Formula, System, Theory, Remark, Quadrupole coupling C_Q of ⁷¹Ga [MHz], Field-gradient asymmetry η
amorphous InGaZnO4 with a low mass density of 5.24 g cm⁻³, "Ga atom (neighbours O at 1.80, 1.85, 1.87 and 1.99 Å; nearest metal Zn at 2.86 Å; 2.53 Å from the defect) at an O vacancy (charge +2; the missing O was bonded to 1 In, 1 Ga and 1 Zn; nearest metals In at 1.8 Å, Zn at 2.1 Å, Ga at 2.5 Å, Zn at 2.8 Å and Zn at 3.1 Å)", r²SCAN, such values missed their lab check; a learned potential made the glass; includes a lasting rearrangement of the glass, 33.7, 0.60